Computed values

When a neutral La vacancy in La2YSb2 [P4/mbm] (30-atom cell, from the pure elements) is calculated with optB88-vdW (remark: doubtful: it includes the strain energy of another functional's geometry), the E_form is 2.14 eV. We ran DFT (r2SCAN) on cubic AlCuNiTi (110) [F-43m, no. 216] (thickness t = 4.2 Å) and found that its surface energy per unit area is 1.98 J m-2. When Ga substituting for Co in Fe2CoGe [F-43m] (1 in 8) is calculated with DFT (r2SCAN), the density of electronic states g(E) within roughly 0.4 eV on either side of the Fermi level is 0.512 states/eV per atom, the DOS spin polarization near E_F is -21.75 %, the net μ_spin per cell is 45.09 Bohr magnetons and the largest atomic spin magnetic moment is 2.848 Bohr magnetons. We ran hybrid DFT (HSE06) on rhombohedral Zn4S3Te (11-20) [R3m, no. 160] (thickness t = 7.8 Å) and found that its E_vac − E_VBM is 6.05 eV.